matlockite-type BaFCl in P4/nmm, shear strain of +3.6% between the [001] and [110] directions | DFT-r2SCAN | ⟨dNN⟩ 2.835 Å | shortest bond length from Cl to its first coordination sphere 3.228 Å | longest Cl–neighbour distance in the first coordination sphere 3.388 Å
tetragonal Pd1 Pt1 in I4_1/amd | DFT-PBEsol | DOS within ~0.2 eV of EF 1.932 states/eV per atom | Fermi velocity averaged over the Fermi surface 2.891 10⁵ m/s | orientationally averaged unscreened plasma frequency 6.554 eV | in-plane Drude plasma frequency 6.901 eV | intraband plasma frequency ωp (E ∥ c) 5.798 eV | ⟨ρλ⟩ (orientational average) 4.468 10⁻¹⁶ Ω m²
rhombohedral Al2 Mg1 O6 Ti1 in R3 | AM05 (remark: doubtful: it includes the strain energy of another functional's geometry) | heat of formation -2.98 eV/atom
eta-Hf3N2 | HISS | DOS within ~0.2 eV of EF 0.183 states/eV per atom
Na3AgCl3Br in Pm-3m | OFR2 | heat of formation -1.53 eV/atom
tetragonal Cd1 Cu1 Mg1 Se4 Zn1 in I-4 | DFT-r2SCAN | heat of formation -0.74 eV/atom
Ga4AlP5 in Imm2 | PET-OMat-S (machine-learned potential) | θD from the mean sound velocity 438.7 K
SnPtS2SeTe in P1 | r2SCAN+D3(BJ) | average distance from Sn to its 6 nearest neighbors 2.680 Å